When ordered YAlGe0.5Si0.5 (C2/m, #12) is calculated with PET-OMAD-S (machine-learned potential), the Voigt–Reuss–Hill shear modulus is 58.56 GPa and the VRH-averaged elastic modulus E is 143.0 GPa.
When cadmoselite (cadmium(II) selenide) is calculated with HSE06@PBE, the computed band-gap energy is 1.46 eV. Experiment gives it a band gap of 1.7 eV (hexagonal).